Calculated properties

Q: What does r2SCAN+rVV10 give for the reaction O-Sn(NMe2)3* + H2O + H2O → O-Sn(NMe2)2(OH)* + HNMe2 + H2O (co-reactant's ligand exchange; following O-H* + Sn(NMe2)4 → O-Sn(NMe2)3* + HNMe2; the grafted Sn is bonded to one O of the surface) on hydroxylated α-cristobalite SiO2(101) with 4.9 single silanols per nm² (1.63 nm² cell)?
A: The formed Sn-O bond length in the final state (FS) is 1.96 angstrom.

Q: What does r2SCAN+rVV10 give for the reaction O-Sn(NMe2)3* + H2O → O-Sn(NMe2)2(OH)* + HNMe2 (co-reactant's ligand exchange; following O-H* + Sn(NMe2)4 → O-Sn(NMe2)3* + HNMe2; the grafted Sn is bonded to two O of the surface) on amorphous InGaZnO4 with a surface OH concentration of 6.9 per nm² (1.16 nm² cell) (remark: one patch of a glass that a learned potential made)?
A: The formed Sn-O bond length in the final state (FS) is 1.98 angstrom.

Task: estimate the r2SCAN+rVV10 result for the etch step (*N)2SnF2 + H2O(g) → (*N)SnF2(OH) + *NH (H2O breaking the Sn-N back bond; once the site has reacted with 1 HF; Sn in place of the reacting Si atom; the site also has a dative bond to *NH2) on β-Si3N4(0001) with a mixed termination of 6.0 NH2 nm⁻² and 6.0 NH nm⁻² (1.50 nm² cell).
Answer: equilibrium length of the product's new Sn-O bond 1.97 angstrom and equilibrium length of the product's new N-H bond 1.02 angstrom